Computed values

## bulk diffusion of Al in Cu
RPBE results
remark: the same calculation in r2SCAN missed its lab check
activation energy for diffusion (including any defect formation energy): 1.64 eV